According to GGA-PBE, a neutral Li interstitial in wurtzite ZnO (P63mc) (36-atom cell, Zn-rich) has a defect formation enthalpy ΔH_f of -0.20 eV.